Within LDA, a (110)-oriented tetragonal MoO₄Zr surface [I4₁/amd, tetragonal] (8.8 Å thin film) (remark: doubtful) is found to have a theoretical Eg of 0.3 eV.
Within PBEsol, NaSr3PbB3N6 [R-3m] is found to have a harmonic average of the effective mass of holes over crystal directions of 0.741 m_0, an arithmetic mean of the Voigt and Reuss shear moduli of 42.15 GPa, a VRH Young's modulus of 107.5 GPa, a largest normal-mode wavenumber at the simulation cell's Brillouin-zone center of 1672 cm-1, a Poisson's ratio (Hill) of 0.275 and a polycrystalline longitudinal elastic wave velocity vl of 5.317 km/s.